Simulation summary

1. rhombohedral Ti2Si3C5 [R3m, rhombohedral], neutral missing C atom (v_C) (site 4 of 5), 40-site supercell: PBEsol (remark: doubtful: the moment doesn't fit the electron count, so bands are partly filled on this k-mesh) total spin moment ms of the cell 0.935 Bohr magnetons, maximum spin magnetic moment on a single atom 0.162 Bohr magnetons
2. trigonal ordered WSe1.5Te0.5 [P-3m1, trigonal], I incorporated on the Se sublattice (I_Se) (site 1 of 3), on 1 of 18 sublattice sites: PBE (remark: doubtful: the moment doesn't fit the electron count, so bands are partly filled on this k-mesh) total spin moment ms of the cell 0.557 Bohr magnetons, maximum spin magnetic moment on a single atom 0.086 Bohr magnetons
3. trigonal SnSi2CGe2 [P3m1, trigonal], Al incorporated on the Sn sublattice (Al_Sn) (4-fold site), on 1 of 6 sublattice sites: PBE (remark: doubtful) total spin moment ms of the cell 0.360 Bohr magnetons, maximum spin magnetic moment on a single atom 0.022 Bohr magnetons
4. monoclinic VBrCl [Cm, monoclinic], S incorporated on the Br sublattice (S_Br), on 1 of 12 sublattice sites: vdW-DF2 total spin moment ms of the cell 0.997 Bohr magnetons, maximum spin magnetic moment on a single atom 2.751 Bohr magnetons
5. CaCrF4 [I4/mcm], Cl substituting for F, 1 in 16: r2SCAN total spin moment ms of the cell 16 Bohr magnetons, maximum spin magnetic moment on a single atom 3.744 Bohr magnetons
6. orthorhombic Sn2GeSiO8 [Cmm2, orthorhombic], Bi incorporated on the Sn sublattice (Bi_Sn) (site 1 of 2), on 1 of 8 sublattice sites: PBE+D3(BJ) (remark: doubtful: the moment doesn't fit the electron count, so bands are partly filled on this k-mesh) total spin moment ms of the cell 0.594 Bohr magnetons, maximum spin magnetic moment on a single atom 0.215 Bohr magnetons
7. rhombohedral Sc2YAl2N5 [R-3m, rhombohedral], C incorporated on the N sublattice (C_N) (next to 3 Al and 3 Sc), dopant: C, 20%: LDA (remark: doubtful) total spin moment ms of the cell 0.264 Bohr magnetons, maximum spin magnetic moment on a single atom 0.124 Bohr magnetons
8. ZrO2 [P42/nmc], N substituting for O, 25% N: TASK total spin moment ms of the cell 1 Bohr magnetons, maximum spin magnetic moment on a single atom 0.337 Bohr magnetons
9. monoclinic AlB3N4 [Pm, monoclinic], neutral missing B atom (v_B) (site 3 of 3), 32-site supercell: vdW-DF-C09 (remark: doubtful: the moment doesn't fit the electron count, so bands are partly filled on this k-mesh) total spin moment ms of the cell 1.345 Bohr magnetons, maximum spin magnetic moment on a single atom 0.485 Bohr magnetons
10. trigonal ordered Sc0.5In0.5N [P3m1, trigonal], Pb incorporated on the In sublattice (Pb_In) (site 1 of 3), on 1 of 9 sublattice sites: PBE0 (remark: doubtful) total spin moment ms of the cell 0.500 Bohr magnetons, maximum spin magnetic moment on a single atom 0.124 Bohr magnetons
11. tetragonal Ba4Zr3SnO12 [P4/mmm, tetragonal], neutral missing O atom (v_O) (site 2 of 5), 40-site supercell: LDA (remark: doubtful) total spin moment ms of the cell 0.277 Bohr magnetons, maximum spin magnetic moment on a single atom 0.057 Bohr magnetons
12. rhombohedral ordered Al1.5Ga0.5O3 [R3, rhombohedral], Hg incorporated on the Ga sublattice (Hg_Ga), on 1 of 4 sublattice sites: mBJ total spin moment ms of the cell 1 Bohr magnetons, maximum spin magnetic moment on a single atom 0.156 Bohr magnetons
13. Si3Ge3N8 [R3], neutral N vacancy (next to 2 Ge and 1 Si), 28-atom cell: LAK total spin moment ms of the cell 1 Bohr magnetons, maximum spin magnetic moment on a single atom 0.232 Bohr magnetons
14. cubic ordered Al0.75In0.25Sb [P-43m, cubic], neutral Al-on-Sb antisite (Al_Sb), 32-site supercell: LDA (remark: doubtful) total spin moment ms of the cell 0.000 Bohr magnetons
15. soda niter (sodium nitrate), Hg incorporated on the Na sublattice (Hg_Na), on 1 of 8 sublattice sites: PBE total spin moment ms of the cell 0.998 Bohr magnetons, maximum spin magnetic moment on a single atom 0.392 Bohr magnetons
16. rhombohedral ordered In0.5Al1.5O3 [R3, rhombohedral], neutral missing In atom (v_In), 40-site supercell: r2SCAN total spin moment ms of the cell 3 Bohr magnetons, maximum spin magnetic moment on a single atom 0.603 Bohr magnetons
17. orthorhombic barium stannate [Cmmm, orthorhombic], neutral missing Ba atom (v_Ba), -1.2% biaxial strain in the (110) plane, 30-atom supercell: PBE (remark: doubtful: the moment doesn't fit the electron count, so bands are partly filled on this k-mesh) total spin moment ms of the cell 1.34 Bohr magnetons, maximum spin magnetic moment on a single atom 0.096 Bohr magnetons
18. rhombohedral Zn2HfGeO6 [R3, rhombohedral], Nb incorporated on the Ge sublattice (Nb_Ge), on 1 of 4 sublattice sites: PBEsol+U total spin moment ms of the cell 0.926 Bohr magnetons, maximum spin magnetic moment on a single atom 0.604 Bohr magnetons
19. orthorhombic Cs4HFI2 [Cmmm, orthorhombic], O incorporated on the F sublattice (O_F), on 1 of 4 sublattice sites: PBE total spin moment ms of the cell 1 Bohr magnetons
20. trigonal TiSnSe4 [P3m1, trigonal], neutral Sn self-interstitial (Sn_i), 24-site supercell: PBE+D3(BJ) (remark: doubtful) total spin moment ms of the cell 0.081 Bohr magnetons
21. rhombohedral ordered Zn0.5Cd0.5Se [R3m, rhombohedral], neutral missing Cd atom (v_Cd), 28-site supercell: PBEsol (remark: doubtful: the moment doesn't fit the electron count, so bands are partly filled on this k-mesh) total spin moment ms of the cell 0.542 Bohr magnetons, maximum spin magnetic moment on a single atom 0.046 Bohr magnetons
22. novgorodovaite (CaCH2O3Cl), neutral Cl-on-Ca antisite (Cl_Ca), 32-site supercell: PBE+D3 (remark: doubtful) total spin moment ms of the cell 0.334 Bohr magnetons, maximum spin magnetic moment on a single atom 0.106 Bohr magnetons
23. monoclinic CdZn2O3 [Cm, monoclinic], Mn incorporated on the Zn sublattice (Mn_Zn) (site 4 of 4), dopant: Mn, 25%: r2SCAN total spin moment ms of the cell 4.959 Bohr magnetons, maximum spin magnetic moment on a single atom 4.392 Bohr magnetons
24. tetragonal ordered Sr0.5Ca0.5F2 [P4/mmm, tetragonal], Lu incorporated on the Ca sublattice (Lu_Ca), on 1 of 4 sublattice sites: RPBE (remark: doubtful) total spin moment ms of the cell 0.111 Bohr magnetons, maximum spin magnetic moment on a single atom 0.015 Bohr magnetons